RuPt2Zn (I-4m2); DFT (PBEsol); lowest zone-center optical phonon frequency (negative if imaginary): 129.1 1/cm; basal-plane ρ_e-ph at 300 K: 38.64 μΩ-cm; phonon-limited electrical resistivity ρ_c at 300 K: 64.86 μΩ-cm; e-ph coupling constant: 0.367; electron mean free path λ (300 K): 4.436 nm
Co5Al2 (R-3m); DFT (r2SCAN) (remark: doubtful); lowest zone-center optical phonon frequency (negative if imaginary): 152.5 1/cm
InAl3Sb4 (Pmm2), uniaxial [100] strain of +1.6%, laterally clamped; DFT (r2SCAN); lowest zone-center optical phonon frequency (negative if imaginary): 49.73 1/cm; ε_∞ (isotropic average): 11.27; n_∞ (orientational average): 3.357
VAl2W3 (P4/mmm); hybrid DFT (HSE06); lowest zone-center optical phonon frequency (negative if imaginary): 105.2 1/cm
Zr2CuZn (P4/mmm); DFT (PBEsol); lowest zone-center optical phonon frequency (negative if imaginary): 118.0 1/cm
CdHgS2 (R3m); DFT (PBEsol); lowest zone-center optical phonon frequency (negative if imaginary): 22.71 1/cm
Ba2IrBiO6 (P-1); SevenNet-l3i5 (machine-learned potential); lowest zone-center optical phonon frequency (negative if imaginary): 51.80 1/cm
ZnSiN2 (R-3m); PET-OMat-S (machine-learned potential); lowest zone-center optical phonon frequency (negative if imaginary): 85.77 1/cm
Ga3Al2Bi3Sb2 (C2); SevenNet-l3i5 (machine-learned potential); lowest zone-center optical phonon frequency (negative if imaginary): 46.99 1/cm
Zn5Cu4 (I4/mmm); SevenNet-l3i5 (machine-learned potential) (remark: doubtful: it relaxed to a cell whose proportions differ from the given one's by over 8%); lowest zone-center optical phonon frequency (negative if imaginary): 99.45 1/cm
CaZn3SeTe3 (R3m), +1.6% biaxial (0001) strain at constant perpendicular cell length; DFT (PBEsol); lowest zone-center optical phonon frequency (negative if imaginary): 21.77 1/cm
TaWGe2 (Pm); PET-OMat-S (machine-learned potential); lowest zone-center optical phonon frequency (negative if imaginary): 50.57 1/cm
hexagonal CrSi2; DFT (r2SCAN); lowest zone-center optical phonon frequency (negative if imaginary): 209.4 1/cm
Pb2SSe (I41/amd); AM05; lowest zone-center optical phonon frequency (negative if imaginary): 24.78 1/cm
AlPbTe3 (P-31m); rev-vdW-DF2; lowest zone-center optical phonon frequency (negative if imaginary): -33.83 1/cm
CoCN2 (P6_3/mmc), -1% (0001) biaxial strain; DFT (r2SCAN); lowest zone-center optical phonon frequency (negative if imaginary): 78.53 1/cm
Ca2MgNAs (P4/mmm); PET-OMAD-S (machine-learned potential); lowest zone-center optical phonon frequency (negative if imaginary): 24.22 1/cm
CuTiSn (P6_3mc); hybrid DFT (HSE06); lowest zone-center optical phonon frequency (negative if imaginary): 64.62 1/cm
AuAg4 (I4/m), at a pressure of 10 GPa; EAM (force field); lowest zone-center optical phonon frequency (negative if imaginary): 108.8 1/cm
H6O2ICl (R3m); r2SCAN+D3(BJ); lowest zone-center optical phonon frequency (negative if imaginary): 68.38 1/cm
In5GaAs3PSb2 (P1), +2.4% biaxial (010) strain at constant perpendicular cell length; DFT (PBEsol); lowest zone-center optical phonon frequency (negative if imaginary): 43.05 1/cm
SrLaPt2Sb2 (P-3m1); HSE12s; lowest zone-center optical phonon frequency (negative if imaginary): 27.50 1/cm
HfSiGe2O8 (Cmm2); DFT (PBEsol); lowest zone-center optical phonon frequency (negative if imaginary): 76.02 1/cm; ε_∞ (isotropic average): 4.470; lattice thermal conductivity (κ_xx + κ_yy + κ_zz)/3 at 300 K: 11.11 W/m-K; mean κ_lat of the monoisotopic crystal at T = 300 K: 11.25 W/m-K; n_∞ (orientational average): 2.114
InAu2Sb (Pm), +1.5% uniaxial strain along [010], other dimensions held; DFT (r2SCAN); lowest zone-center optical phonon frequency (negative if imaginary): 25.73 1/cm
In3GaSe2S2 (R3m), at 6 GPa; DFT-LDA; lowest zone-center optical phonon frequency (negative if imaginary): 35.38 1/cm
HfTiNbN3 (I4mm), at a pressure of 4.5 GPa; DFT (r2SCAN); lowest zone-center optical phonon frequency (negative if imaginary): 130.6 1/cm
Cu2CaSnSe3S (Cm); PET-OMat-S (machine-learned potential); lowest zone-center optical phonon frequency (negative if imaginary): 42.54 1/cm
Sn3PO4F3 (P1), with the lattice vectors of Ge3PO4F3; DFT (r2SCAN); lowest zone-center optical phonon frequency (negative if imaginary): 58.67 1/cm; ε_∞ (isotropic average): 3.583; n_∞ (orientational average): 1.893
Pt3Pd (I4/mmm), +3% biaxial (001) strain at constant perpendicular cell length; PET-OMAD-S (machine-learned potential); lowest zone-center optical phonon frequency (negative if imaginary): 97.22 1/cm
SrCaHf2N4 (P4mm), +0.8% (001) biaxial strain; DFT (PBEsol); lowest zone-center optical phonon frequency (negative if imaginary): -83.30 1/cm; ε_∞ (isotropic average): 6.857; n_∞ (orientational average): 2.619; birefringence (n_e − n_o): 0.011
CaBeSi2N4 (I-4); DFT (PBEsol); lowest zone-center optical phonon frequency (negative if imaginary): 216.2 1/cm; ε_∞ (isotropic average): 5.212; n_∞ (orientational average): 2.283; birefringence (n_e − n_o): -0.014
CsScS2 (P6_3/mmc); r2SCAN+D3(BJ)-ATM; lowest zone-center optical phonon frequency (negative if imaginary): 50.12 1/cm; ε_∞ (isotropic average): 5.358; n_∞ (orientational average): 2.315; birefringence (n_e − n_o): -0.195